transition-state theory on r2SCAN+rVV10 run on bare (110) face of tungsten, HfCl4 adsorbed on a full inhibitor layer of phenylphosphonic acid (bound by PhPO3H2 → PC6H6O3* + ½ H2; 2.0 per nm²), 1.48 nm² cell (remark: not checked against measurements; with estimated vibrations) finished: Arrhenius activation energy of molecular desorption at 250 °C = 1.45 eV, log10 A (s⁻¹), molecular desorption, 250 °C = 18.3, decadic logarithm of the molecular desorption rate constant in s⁻¹ at 150 °C = 1.0, decadic logarithm of the molecular desorption rate constant in s⁻¹ at 250 °C = 4.3, decadic logarithm of the molecular desorption rate constant in s⁻¹ at 350 °C = 6.6
transition-state theory on optB88-vdW//r2SCAN+rVV10 run on OH-terminated amorphous HfO2 (6.7 OH nm⁻²), tris(cyclopentadienyl)lanthanum adsorbed on a full inhibitor layer of (dimethylamino)trimethylsilane (bound by SiMe3(NMe2) + H* → SiC3H9* + C2H7N; 2.5 per nm²), 1.19 nm² cell (remark: not checked against measurements; one patch of a glass that a learned potential made; with estimated vibrations) finished: Arrhenius activation energy of molecular desorption at 250 °C = 1.26 eV, decadic logarithm of the molecular desorption rate constant in s⁻¹ at 150 °C = 2.6, decadic logarithm of the molecular desorption rate constant in s⁻¹ at 250 °C = 5.5, decadic logarithm of the molecular desorption rate constant in s⁻¹ at 350 °C = 7.4
transition-state theory on HSE06-D3(BJ)//r2SCAN+rVV10 run on a-Si3N4 surface bearing 4.3 NH2 groups and 4.3 NH groups per nm², tetrakis(dimethylamido)hafnium adsorbed on a full inhibitor layer of benzoic acid (bound by PhCOOH + NH2* → C7H5O2* + NH3; 4.3 per nm²), 1.16 nm² cell (remark: not checked against measurements; one patch of a glass that a learned potential made; the slab has a lower form; with estimated vibrations) finished: Arrhenius activation energy of molecular desorption at 250 °C = 0.68 eV, decadic logarithm of the molecular desorption rate constant in s⁻¹ at 150 °C = 10.9, decadic logarithm of the molecular desorption rate constant in s⁻¹ at 250 °C = 12.5
transition-state theory on rev-vdW-DF2//r2SCAN+rVV10 run on bare (0001) face of ruthenium, TaCl5 adsorbed on a full inhibitor layer of (dimethylamino)trimethylsilane (bound by SiMe3(NMe2) → SiC5H14N* + ½ H2; 1.9 per nm²), less one molecule per cell,, 1.57 nm² cell (remark: not checked against measurements; with estimated vibrations) finished: Arrhenius activation energy of molecular desorption at 400 °C = 3.62 eV, decadic logarithm of the molecular desorption rate constant in s⁻¹ at 250 °C = -16.9, decadic logarithm of the molecular desorption rate constant in s⁻¹ at 400 °C = -9.1, decadic logarithm of the molecular desorption rate constant in s⁻¹ at 550 °C = -4.2
transition-state theory on HSE06-D3(BJ)//r2SCAN+rVV10 run on (2×1)-reconstructed Si(100) with each dimer capped by one OH and one H (OH groups all on the same side of the row), tricarbonyl(trimethylenemethane)ruthenium adsorbed, 1.18 nm² cell (remark: not checked against measurements) finished: Arrhenius activation energy of molecular desorption at 250 °C = 0.51 eV, decadic logarithm of the molecular desorption rate constant in s⁻¹ at 150 °C = 11.3, decadic logarithm of the molecular desorption rate constant in s⁻¹ at 250 °C = 12.4
transition-state theory on r2SCAN+rVV10 run on bare (111) face of copper, RuO4 adsorbed on a full inhibitor layer of butyltrihydroxysilane (bound by Si(nBu)(OH)3 → SiC4H11O3* + ½ H2; 5.4 per nm²), 1.48 nm² cell (remark: not checked against measurements; the reference layer relaxed to a lower form; with estimated vibrations) finished: Arrhenius activation energy of molecular desorption at 250 °C = 0.46 eV, log10 A (s⁻¹), molecular desorption, 250 °C = 15.4, decadic logarithm of the molecular desorption rate constant in s⁻¹ at 150 °C = 9.9, decadic logarithm of the molecular desorption rate constant in s⁻¹ at 250 °C = 11.0, decadic logarithm of the molecular desorption rate constant in s⁻¹ at 350 °C = 11.7
transition-state theory on r2SCAN+rVV10 run on non-crystalline Al2O3 with an areal fluorine density of 7.2 atoms nm⁻², bis(ethylcyclopentadienyl)ruthenium adsorbed on a full inhibitor layer of (dimethylamino)trimethylsilane (bound by SiMe3(NMe2) → SiMe3(NMe2)*; 0.9 per nm²), 1.11 nm² cell (remark: not checked against measurements; crowded by its periodic images; one patch of a glass that a learned potential made; the slab has a lower form; with estimated vibrations) finished: Arrhenius activation energy of molecular desorption at 250 °C = 0.93 eV, log10 A (s⁻¹), molecular desorption, 250 °C = 18.2, decadic logarithm of the molecular desorption rate constant in s⁻¹ at 150 °C = 7.1, decadic logarithm of the molecular desorption rate constant in s⁻¹ at 250 °C = 9.3, decadic logarithm of the molecular desorption rate constant in s⁻¹ at 350 °C = 10.7
transition-state theory on optB88-vdW//r2SCAN+rVV10 run on (101) face of α-cristobalite (SiO2) bearing 4.9 chlorine atoms per square nanometer, bis(cyclopentadienyl)ruthenium adsorbed, 1.63 nm² cell (remark: not checked against measurements) finished: Arrhenius activation energy of molecular desorption at 250 °C = 0.51 eV, decadic logarithm of the molecular desorption rate constant in s⁻¹ at 150 °C = 10.1, decadic logarithm of the molecular desorption rate constant in s⁻¹ at 250 °C = 11.3, decadic logarithm of the molecular desorption rate constant in s⁻¹ at 350 °C = 12.1, decadic logarithm of the molecular desorption rate constant in s⁻¹ at 450 °C = 12.7
transition-state theory on rev-vdW-DF2//r2SCAN+rVV10 run on pristine (100) surface of TiN, tricarbonyl(trimethylenemethane)ruthenium adsorbed on a full inhibitor layer of 1,3-dimethylimidazol-2-ylidene (bound by IMe → C5H7N2* + ½ H2; 3.4 per nm²), 1.78 nm² cell (remark: not checked against measurements; its electronic state is in doubt; with estimated vibrations) finished: Arrhenius activation energy of molecular desorption at 250 °C = 0.48 eV, decadic logarithm of the molecular desorption rate constant in s⁻¹ at 150 °C = 11.9, decadic logarithm of the molecular desorption rate constant in s⁻¹ at 250 °C = 13.0
transition-state theory on r2SCAN+rVV10 run on amorphous MoO3 with 4.1 OH/nm² (model of the native oxide on Mo), bis(ethylcyclopentadienyl)ruthenium adsorbed on a full inhibitor layer of butylphosphonic acid (bound by BuPO3H2 + OH* → PC4H10O3* + H2O; 3.4 per nm²), 1.46 nm² cell (remark: not checked against measurements; one patch of a glass that a learned potential made; with estimated vibrations) finished: Arrhenius activation energy of molecular desorption at 250 °C = 0.54 eV, log10 A (s⁻¹), molecular desorption, 250 °C = 18.2, decadic logarithm of the molecular desorption rate constant in s⁻¹ at 150 °C = 11.8, decadic logarithm of the molecular desorption rate constant in s⁻¹ at 250 °C = 13.0
transition-state theory on optB88-vdW//r2SCAN+rVV10 run on bare TiSi2 (C54) (001), HfCl4 adsorbed on a full inhibitor layer of pyridine (bound by pyridine → C5H4N* + H*; 3.8 per nm²), less one molecule per cell,, 1.57 nm² cell (remark: not checked against measurements; the slab has a lower form; with estimated vibrations) finished: Arrhenius activation energy of molecular desorption at 250 °C = 1.82 eV, decadic logarithm of the molecular desorption rate constant in s⁻¹ at 150 °C = -4.1, decadic logarithm of the molecular desorption rate constant in s⁻¹ at 250 °C = 0.1, decadic logarithm of the molecular desorption rate constant in s⁻¹ at 350 °C = 2.9
transition-state theory on r2SCAN+rVV10 run on bare β-Mo2N(001), HfCl4 adsorbed, 1.44 nm² cell (remark: not checked against measurements; r2SCAN+rVV10's magnetism here may be an artefact; the slab has a lower form) finished: Arrhenius activation energy of molecular desorption at 250 °C = 3.97 eV, log10 A (s⁻¹), molecular desorption, 250 °C = 18.5, decadic logarithm of the molecular desorption rate constant in s⁻¹ at 150 °C = -28.8, decadic logarithm of the molecular desorption rate constant in s⁻¹ at 250 °C = -19.8, decadic logarithm of the molecular desorption rate constant in s⁻¹ at 350 °C = -13.6, decadic logarithm of the molecular desorption rate constant in s⁻¹ at 450 °C = -9.2
transition-state theory on r2SCAN+rVV10 run on bare Mo(110), tricarbonyl(cycloheptatriene)molybdenum adsorbed on a full inhibitor layer of acetic acid (bound by AcOH → C2H3O* + O* + ½ H2; 3.9 per nm²), 1.54 nm² cell (remark: not checked against measurements; with estimated vibrations) finished: Arrhenius activation energy of molecular desorption at 250 °C = 0.72 eV, log10 A (s⁻¹), molecular desorption, 250 °C = 17.9, decadic logarithm of the molecular desorption rate constant in s⁻¹ at 150 °C = 9.4, decadic logarithm of the molecular desorption rate constant in s⁻¹ at 250 °C = 11.0, decadic logarithm of the molecular desorption rate constant in s⁻¹ at 350 °C = 12.1
transition-state theory on HSE06-D3(BJ)//r2SCAN+rVV10 run on H/Ge(100)-(2×1) at one H per dimer atom, Si2H6 adsorbed, 1.28 nm² cell (remark: not checked against measurements) finished: Arrhenius activation energy of molecular desorption at 250 °C = 0.45 eV, decadic logarithm of the molecular desorption rate constant in s⁻¹ at 150 °C = 10.1, decadic logarithm of the molecular desorption rate constant in s⁻¹ at 250 °C = 11.1, decadic logarithm of the molecular desorption rate constant in s⁻¹ at 350 °C = 11.8, decadic logarithm of the molecular desorption rate constant in s⁻¹ at 450 °C = 12.3
transition-state theory on r2SCAN+rVV10 run on bare TiC(100), bis(ethylcyclopentadienyl)ruthenium adsorbed on a full inhibitor layer of butanethiol (bound by BuSH → C4H9S* + H*; 2.5 per nm²), 1.21 nm² cell (remark: not checked against measurements; with estimated vibrations) finished: Arrhenius activation energy of molecular desorption at 250 °C = 0.92 eV, log10 A (s⁻¹), molecular desorption, 250 °C = 18.2, decadic logarithm of the molecular desorption rate constant in s⁻¹ at 150 °C = 7.3, decadic logarithm of the molecular desorption rate constant in s⁻¹ at 250 °C = 9.4, decadic logarithm of the molecular desorption rate constant in s⁻¹ at 350 °C = 10.8